{"compound": "CNTaW", "space_group": "No. 25", "method": "SCAN", "density of states within about 0.4 eV of the Fermi level [states/eV per atom]": 0.103}
{"compound": "epsilon-tantalum(III) nitride", "space_group": "No. 189", "method": "PBE", "density of states within about 0.4 eV of the Fermi level [states/eV per atom]": 0.111}
{"compound": "CGePb₄Sn₂", "space_group": "No. 115", "system": "SL with (m, n) = (1, 1)", "method": "PBEsol", "density of states within about 0.4 eV of the Fermi level [states/eV per atom]": 0.378}
{"compound": "AuPtY₂Zn₂", "space_group": "No. 99", "system": "SL with (m, n) = (2, 2)", "method": "PBEsol", "remark": "doubtful: the k-mesh, or the interpolation on it, may be too coarse", "density of states within about 0.4 eV of the Fermi level [states/eV per atom]": 0.435}